DFT results

With GFN1-xTB (tight binding), we obtain for InAl2P2As (P3m1) a Voigt–Reuss–Hill shear modulus of 23.95 GPa, a Young's modulus E in the Hill approximation of 64.04 GPa, a C11 of 100.6 GPa, a C12 of 50.45 GPa, a C13 of 39.29 GPa and a C33 of 130.9 GPa.
Calculations on TiRuPt₂Si₅ (P3m1, #156) with r²SCAN-L yield a computed band gap E_g of 0.00 eV.
With MACE-MPA-0 (machine-learned potential), we obtain for Sr2Pd2Ag (C2/c) an incompressibility of 46 GPa.
Calculations on CsSrP (P4/nmm, #129) with DFT (r2SCAN) yield a C13 of 14.06 GPa, a C33 of 35.34 GPa, a C44 of 4.37 GPa, a Poisson's ratio (Voigt–Reuss–Hill average) of 0.309, a longitudinal wave speed c_L in a polycrystal of 3.037 km s⁻¹ and a speed of sound (shear waves, polycrystal) of 1.597 km s⁻¹.